Relaxed structures from a DFT study of the gas-phase protolysis ScClF2 + HF → ScF3 + HCl

They can include metastable forms and fragments. Learned potentials proposed many of the starting structures.

The reactants' complex (1 Cl, 3 F, 1 H and 1 Sc atoms, singlet), relaxed in ωB97X-D3(BJ):
6
pbc="F F F"
Sc 0.545 -0.02 0.416
Cl -1.605 -1.051 0.568
F 0.909 1.403 1.504
F 1.981 -1.058 -0.034
F -0.538 0.629 -1.389
H -1.292 0.098 -1.065
